PBEsol gives ScTaPd6 (#38) a density of states within about 0.4 eV of the Fermi level of 0.513 states/eV per atom and an energy relative to the P4/mmm order of -0.900 meV/atom. PBEsol gives B2 RhAl (Pm-3m) (+0.75% biaxial strain in the (001) plane) a density of states within about 0.2 eV of the Fermi level of 0.330 states/eV per atom, a mean Fermi velocity of 5.048 10⁵ m/s, an energy relative to the unstrained cell of 1.516 meV/atom and a mean in-plane stress, positive in tension of 2.592 GPa. r2SCAN+SOC predicts that Pd6AuLi (P4/mmm) has a volume of 14.9 Å³ per atom. rVV10 gives C10H10F6ClN2P (#12) (remark: doubtful) an electron effective mass of 3.72 electron masses. PBEsol gives Sn4Se3Te (#65) (under biaxial strain of -1.2% in the (010) plane) an energy relative to the unstrained cell of 3.956 meV/atom and a mean in-plane stress, positive in tension of -1.956 GPa. PBEsol gives CsBe4As3 (#123) a hole mass (harmonic mean over directions) of 0.245 m_e. r2SCAN predicts that Na3SbTe4 (C2/m) (on the lattice of Ag3SbTe4) has a mean distance to the nearest neighbour of 2.924 Å and a mean distance from the Na site to its 6 nearest neighbours of 3.009 Å. HSE06 gives TlInSn2Bi2 (Pm) (remark: doubtful) a density of states within about 0.4 eV of the Fermi level of 0.422 states/eV per atom. r2SCAN+D3(BJ) predicts that Sc2Bi2Sb2Te9 (Cm) has a volume of 32.9 Å³ per atom. PBEsol predicts that PbMg2SeTe2 (P3m1) has a formation energy of -0.65 eV per atom. HSE06 gives Ba2CuO2F2 (#139) (pressure: 4 GPa) a calculated band gap of 0.00 eV. optB88-vdW predicts that Y8Te3 (#166) (pressure: 8 GPa) has a density of states within about 0.4 eV of the Fermi level of 1.016 states/eV per atom.